Simulation summary

a-InGaZnO4 (low density, 5.53 g/cc), O atom (bonded to 3 Ga and 1 Zn at 1.92 to 2.14 Å), defect-free, quenched sample 7 by DFT-r2SCAN (remark: such values missed their lab check; a learned potential made the glass) => C_Q (e²qQ/h) of ¹⁷O 4.28 MHz, asymmetry ηQ of the quadrupole coupling tensor 0.62